Computed values

Zn6SeS5 (P31m) by PBEsol => orientationally averaged electronic relative permittivity ε_r,∞ 6.229, long-wavelength refractive index n_∞ averaged over polarisation directions 2.496, birefringence n_∥ − n_⊥ relative to the optic axis 0.027
Zn4S2SeTe (Pm) by r2SCAN+D3(BJ) => orientationally averaged electronic relative permittivity ε_r,∞ 6.255, long-wavelength refractive index n_∞ averaged over polarisation directions 2.501
MgCd5HfO8 (Immm) by r2SCAN (remark: doubtful) => orientationally averaged electronic relative permittivity ε_r,∞ 4.584, long-wavelength refractive index n_∞ averaged over polarisation directions 2.141
Ti3GeN4O2 (P1) by r2SCAN+D3(BJ) => orientationally averaged electronic relative permittivity ε_r,∞ 5.078, long-wavelength refractive index n_∞ averaged over polarisation directions 2.253
Cs4KCuO2S (P4/mmm) by r2SCAN (remark: doubtful) => orientationally averaged electronic relative permittivity ε_r,∞ 3.258, long-wavelength refractive index n_∞ averaged over polarisation directions 1.805
ZnGa2SeSTe2 (P1) by r2SCAN+D3(BJ)-ATM => orientationally averaged electronic relative permittivity ε_r,∞ 7.628, long-wavelength refractive index n_∞ averaged over polarisation directions 2.762
Cs3RbN6I2 (P4) by AM05 => orientationally averaged electronic relative permittivity ε_r,∞ 2.917, long-wavelength refractive index n_∞ averaged over polarisation directions 1.708, birefringence n_∥ − n_⊥ relative to the optic axis -0.116
ZrSnO4 (I41/a) by r2SCAN+D3(BJ) => orientationally averaged electronic relative permittivity ε_r,∞ 4.783, long-wavelength refractive index n_∞ averaged over polarisation directions 2.187, birefringence n_∥ − n_⊥ relative to the optic axis -0.084
Na2PtSe2 (Cmc21) by PBEsol => orientationally averaged electronic relative permittivity ε_r,∞ 7.748, long-wavelength refractive index n_∞ averaged over polarisation directions 2.784
GaAlTe3 (Cc) by PBEsol (remark: doubtful) => orientationally averaged electronic relative permittivity ε_r,∞ 10.14, long-wavelength refractive index n_∞ averaged over polarisation directions 3.184
CaTlSbCl6 (P312) by PBEsol => orientationally averaged electronic relative permittivity ε_r,∞ 3.605, long-wavelength refractive index n_∞ averaged over polarisation directions 1.899, birefringence n_∥ − n_⊥ relative to the optic axis -0.050
ordered Mg0.2Cd0.8Te0.2S0.8 (Imm2) by r2SCAN+D3(BJ) (remark: doubtful) => orientationally averaged electronic relative permittivity ε_r,∞ 5.469, long-wavelength refractive index n_∞ averaged over polarisation directions 2.339